Calculated properties

Compound & Case & Functional & Remark & Result \\
\hline
the reaction Zn(C2H5)(hfac)* → Zn(C2H5)* + hfac* on Ru(0001) & hfac: hexafluoroacetylacetonate & r²SCAN+rVV10//rev-vdW-DF2 & this method puts whole depositions too far uphill & reaction energy (each species adsorbed separately) 0.08 eV \\
amorphous SiO$_{2}$ with 4.1 OH/nm² & reaction O-H* + SiMe3(OMe) → O-SiMe3* + MeOH (SiMe3(OMe) = methoxytrimethylsilane), surface cell area 1.45 nm² & optB88-vdW//r²SCAN+rVV10 & not checked against measurements; one patch of a glass that a learned potential made; the slab has a lower form & reaction energy (from the separated reactants to the adsorbed products) -1.00 eV; reaction energy (from the separated reactants to the separated products) -0.45 eV; desorption energy of the gaseous product 0.54 eV \\